Computed values

Na$_4$CaCd$_3$Zr$_2$O$_{10}$ (space group P$\bar{1}$, triclinic), gap: HSE06, wavelength: 589, thickness: 500 by r2SCAN with independent particles and HSE06's gap, where absorption reaches 1 per μm (remark: by direct transitions alone, 0.50 eV above the indirect gap) → photon energy at which absorption reaches 1 per μm 4.57 eV
SrBiCdFeO$_6$ (space group P2$_1$, monoclinic), gap: HSE06, wavelength: 589, thickness: 500 by r2SCAN+U with independent particles and HSE06's gap, where absorption reaches 1 per μm (remark: 0.57 eV above the gap) → photon energy at which absorption reaches 1 per μm 2.48 eV
Sr2Bi3RuO12 (space group C2), gap: HSE06, wavelength: 589, thickness: 500 by r2SCAN with independent particles and HSE06's gap, where absorption reaches 1 per μm → photon energy at which absorption reaches 1 per μm 2.35 eV